Within r2SCAN+rVV10, a sheet of monoclinic MoTaSe4 (#8) (2 layers thick) is found to have an average nearest-neighbor distance of 2.551 Å, a thickness between the outermost atoms of 9.757 Å and an average interlayer distance d of 6.414 Å.